Formula & Case & Method & Remark & Result \\
\hline
MoCl4 adsorbed on Mo(110) precovered with 10.7 Si per nm² & 1.12 nm² cell & r²SCAN+rVV10//rev-vdW-DF2 & the same calculation in rev-vdW-DF2 missed its lab check on clean surfaces; an adsorbed state may be short-lived; it may split as it lands & change in adsorption energy relative to the clean surface (positive = weaker binding) 3.44 eV \\
cyclo[CH(O)CH2CH2CHCHCH2CH2CH]* + * → cyclo[CCH2CH2CHCH(O)CH2CH2CH]* + H* over Ir(211) & - & RPBE//rev-vdW-DF2 & - & activation energy from the adsorbed reactant 0.12 eV \\
interstitial H in amorphous In-Ga oxide (In:Ga = 1:5) & 180-atom sample no. 8, Fermi level at the conduction band minimum, against ½H2 & DD-PBE0 & a learned potential made the glass; not checked against measurements & formation energy at the most stable site in charge state +1 -0.02 eV; formation energy at the most stable site in charge state -1 (hydride only at charge -1) -0.10 eV; energy of formation at the most favourable site as a hydroxyl group with two neighbouring trapped electrons (charge -1) -0.75 eV \\
pair of neutral Se atoms in vacuum & lowest electronic state found, head-on collision, vs. center-of-mass energy & scalar-relativistic r²SCAN & not checked against measurements & minimum internuclear distance at a collision energy of 1 eV 1.710 Å; minimum internuclear distance at a collision energy of 3 eV 1.653 Å; minimum internuclear distance at a collision energy of 10 eV 1.522 Å; minimum internuclear distance at a collision energy of 30 eV 1.331 Å; minimum internuclear distance at a collision energy of 100 eV 1.065 Å; minimum internuclear distance at a collision energy of 300 eV 0.823 Å \\